DFT results

Formula	Case	Theory	Remark	Quadrupole coupling C_Q of ¹¹⁵In [MHz]
amorphous InGaZnO4 of low density (4.75 g/cm³)	In atom (bonded to 4 O; to 5 O without the defect; 2.43 Å from the defect) at an O vacancy (charge +2; the missing O was bonded to 3 In; nearest metals In at 2.4 Å, In at 2.6 Å, In at 2.9 Å, Zn at 3.1 Å and In at 4.0 Å)	HSE06 on r2SCAN geometries	such values missed their lab check, which had only other elements; a learned potential made the glass	346